At the RPBE//rev-vdW-DF2 level, the reaction Ru(Me-amd)2(CO)2(g) + 4 NH3(g) → Ru(s) + 8 HCN(g) + 2 CO(g) + 11 H2(g) (Me-amd: N,N'-dimethylacetamidinate) (remark: this method missed its lab check, putting depositions too far uphill) shows a reaction free energy at 300 °C with each gas at 1 bar of 0.29 eV.